HSE06 predicts that the O_i-Zr_Si associate in alpha-quartz SiO2 in P3221 (in its lowest form at each charge) (remark: the supercell may bias an open shell's anisotropy; not checked against measurements) has a lowest eigenvalue of the elastic dipole tensor in charge state -1, with the Fermi level at the VBM (positive for lattice expansion) of 1.6 eV, a second-largest principal value of the elastic dipole tensor P_ij at q = -1 with the Fermi level at the valence band edge (positive sign for expansion) of 7.6 eV and a maximum eigenvalue of the elastic dipole tensor P_ij for q = -1 and E_F = E_VBM (positive = expansive) of 10.8 eV.
r2SCAN+rVV10 gives the etch step SOCl2(g) → Cl (on 1 Hf) + SOCl (on 1 Hf and 1 O), with the surface's O-Hf formed, and Hf-O parted (SOCl2 breaking its S-Cl bond) on bare amorphous HfO2 (1.19 nm² cell) (remark: one patch of a glass that a learned potential made) an interatomic Cl-S distance in the activated complex (bond cleaved by the reaction) of 2.35 Å and a lower-bound estimate of the imaginary harmonic frequency at the transition state of 72 cm-1.